First-principles data

formula  system  functional  shortest bond from adsorbate Ru to surface Ru [Å]  closest C(ads)–Ru(surf) contact [Å]  d_Ru–C of the adsorbed species [Å]  maximum C-C bond length within the adsorbate [Å]
Ru(tmm) adsorbed on Ru(10-11)  tmm: trimethylenemethane  rev-vdW-DF2  2.35  2.20  2.09  1.47